First-principles data

Task: estimate the PBEsol result for the (11-20) surface of K4MgCdSn2 in P-6m2 (13.0 Å film).
Answer: computed band gap 0.00 eV